| Formula | System | Method | Remark | Result |
|---|---|---|---|---|
| clean (110) surface of tungsten | reaction [C6H5FN]* + MoCl5 → Cl* + [C6H5FN]MoCl4* at a full inhibitor layer of FC6H4NH2 (bound by FC6H4NH2 → C6H5NF* + ½ H2; 2.7 per nm²), 1.48 nm² supercell | optB88-vdW//r2SCAN+rVV10 | not checked against measurements | reaction energy (from the separated reactants to the adsorbed products) -1.78 eV |
| SiOCH, modeled as methylated amorphous SiO2 with 2.8 Si-CH3 and 1.4 OH per nm² | tricarbonyl(trimethylenemethane)ruthenium adsorbed on a full inhibitor layer of (3-aminopropyl)triethoxysilane (bound by APTES + H* → SiC7H18NO2* + C2H6O; 0.7 per nm²), 1.45 nm² supercell | transition-state theory on ωB97M-V//r2SCAN+rVV10 | not checked against measurements; one patch of a glass that a learned potential made; the slab may have a lower form; with estimated vibrations | Arrhenius activation energy of molecular desorption (250 °C) 0.60 eV; log10 of the rate constant of molecular desorption in s⁻¹ (150 °C) 10.4; log10 of the rate constant of molecular desorption in s⁻¹ (250 °C) 11.8; log10 of the rate constant of molecular desorption in s⁻¹ (350 °C) 12.7 |
| TiN(111) covered by a complete O layer continuing the N sublattice, with H on one third of the O atoms | reaction O-H* + Zr(NMe2)4 → O-Zr(NMe2)3* + HNMe2 (with further changes of bonds; Zr(NMe2)4 = tetrakis(dimethylamido)zirconium), 10 Pa gas pressure, 0.93 nm² cell | transition-state theory on optB88-vdW//r2SCAN+rVV10 | r2SCAN+rVV10 missed its lab check on sticking probabilities; a lower, reacted state exists; an upper limit; no saddle was found | log10 of the reaction probability per collision (250 °C) 0.0 |
| amorphous Ta2O5 surface with an OH density of 4.7 nm⁻² | reaction Mo(MeCp)(CO)2(NO) → Mo(MeCp)(CO)(NO)* + CO (Mo(MeCp)(CO)2(NO) = dicarbonyl(methylcyclopentadienyl)(nitrosyl)molybdenum), 10 Pa gas pressure, 1.27 nm² cell | transition-state theory on ωB97M-V//r2SCAN+rVV10 | r2SCAN+rVV10 missed its lab check on sticking probabilities; one patch of a glass that a learned potential made; other bonds change too; the slab has a lower form; with estimated vibrations | log10 of the rate constant of the reaction from the adsorbed state in s⁻¹ (250 °C) 0.3 |
| fluorine-functionalized amorphous Al2O3 at a coverage of 7.2 F/nm² | reaction HfCl4 → HfCl3* + Cl*, 10 Pa gas pressure, 1.11 nm² cell | transition-state theory on ωB97M-V//r2SCAN+rVV10 | r2SCAN+rVV10 missed its lab check on sticking probabilities; an unconfirmed saddle; includes a rearrangement of the surface; one patch of a glass that a learned potential made; the slab has a lower form; with estimated vibrations | Arrhenius activation energy of the reaction from the adsorbed state (250 °C) 0.23 eV; log10 of the rate constant of the reaction from the adsorbed state in s⁻¹ (250 °C) 11.2 |
| hydrogen-terminated germanium (100) (2×1, one hydrogen per dimer atom) compared to amorphous SiO2 with 4.1 OH groups per square nanometer | initial uptake of HfCl4 with no inhibitor, precursor pressure at the surface 10 Pa | transition-state theory on r2SCAN+rVV10 (no better than guessing on published processes) | this method missed its lab check on sticking probabilities; first steps on ideal surfaces, not a film's selectivity; one patch of a glass that a learned potential made; the limits are for a further step that takes 1 s or no time; the slab has a lower form; this approach missed its lab check on selectivity | lower limit of log10 of the uptake rate on H-terminated Ge over that on SiO2 (150 °C) -15.3; lower limit of log10 of the uptake rate on H-terminated Ge over that on SiO2 (250 °C) -13.0; lower limit of log10 of the uptake rate on H-terminated Ge over that on SiO2 (350 °C) -11.4; upper limit of log10 of the uptake rate on H-terminated Ge over that on SiO2 (150 °C) -13.3; upper limit of log10 of the uptake rate on H-terminated Ge over that on SiO2 (250 °C) -11.5; upper limit of log10 of the uptake rate on H-terminated Ge over that on SiO2 (350 °C) -10.3 |
| clean (0001) surface of cobalt | MoO2Cl2 adsorbed on a full inhibitor layer of butylphosphonic acid (bound by BuPO3H2 → PC4H10O3* + ½ H2; 5.4 per nm²), 1.47 nm² supercell | optB88-vdW//r2SCAN+rVV10 | not checked against measurements | molecular adsorption energy (negative if bound) -0.50 eV |
| clean (111) surface of copper | reaction AlCl3 → AlCl2* + Cl* at a full inhibitor layer of aniline (bound by aniline → C6H6N* + ½ H2; 5.4 per nm²), 1.48 nm² supercell | rev-vdW-DF2//r2SCAN+rVV10 | not checked against measurements; includes a rearrangement of the surface | reaction energy (from the separated reactants to the adsorbed products) -0.52 eV |
| non-crystalline Si3N4 with 4.3 surface NH2 and 4.3 surface NH per square nanometer | bis(acetylacetonato)dicarbonylruthenium adsorbed, 2.33 nm² supercell | r2SCAN+rVV10 | one patch of a glass that a learned potential made; the slab has a lower form | change in the cell's dipole moment on adsorption (positive if its positive end points outward) 0.12 e Å; zero-point correction to the adsorption energy 0.03 eV; harmonic entropy of adsorption (250 °C, 1 bar) -224 J/(mol K) |
| amorphous HfO2 surface with an OH density of 6.7 nm⁻² | reaction HfCl4 → HfCl3* + Cl* at a full inhibitor layer of FC6H4NH2 (bound by FC6H4NH2 + OH* → C6H5NF* + H2O; 3.3 per nm²), 10 Pa gas pressure, 1.19 nm² cell | transition-state theory on ωB97M-V//r2SCAN+rVV10 | not checked against measurements; from a constrained structure, not a true saddle; one patch of a glass that a learned potential made; the top may be a constrained point on the way into the layer; the top of the way in, as none of the reaction's own was located; with estimated vibrations | log10 of the net rate per site in s⁻¹, ignoring competing reactions (150 °C) -1.1; log10 of the net rate per site in s⁻¹, ignoring competing reactions (250 °C) -1.0; log10 of the net rate per site in s⁻¹, ignoring competing reactions (350 °C) -1.0 |
| disordered RuO2 layer on Ru(0001), with 3.8 OH per nm² (a model of ruthenium's native oxide) | reaction O-H* + Ru(EtCp)2 → O-Ru(EtCp)* + EtCpH (Ru(EtCp)2 = bis(ethylcyclopentadienyl)ruthenium) at a full inhibitor layer of bis(dimethylamino)dimethylsilane (bound by SiMe2(NMe2)2 + H* → SiC4H12N* + C2H7N; 1.9 per nm²), less one molecule per cell,, 10 Pa gas pressure, 1.57 nm² cell | transition-state theory on r2SCAN+rVV10 | not checked against measurements; one patch of a glass that a learned potential made; with estimated vibrations | log10 of the reverse rate constant in s⁻¹ (250 °C) 10.3; log10 of the reaction probability per collision (250 °C) -11.6 |
| clean (111) surface of rhodium | reaction Ru(EtCp)2 → C14H17Ru* + H* (by C-H scission; Ru(EtCp)2 = bis(ethylcyclopentadienyl)ruthenium) at a full inhibitor layer of butanethiol (bound by BuSH → C4H9S* + ½ H2; 7.0 per nm²), less one molecule per cell,, 10 Pa gas pressure, 0.99 nm² cell | transition-state theory on r2SCAN+rVV10 | not checked against measurements; a higher saddle may lie on the way; assumes that the H is carried off; r2SCAN+rVV10's magnetism here may be an artefact; the reference layer relaxed to a lower form; with estimated vibrations | log10 of the net rate per site in s⁻¹, ignoring competing reactions (150 °C) -35.0; log10 of the net rate per site in s⁻¹, ignoring competing reactions (250 °C) -28.6; log10 of the net rate per site in s⁻¹, ignoring competing reactions (350 °C) -24.2 |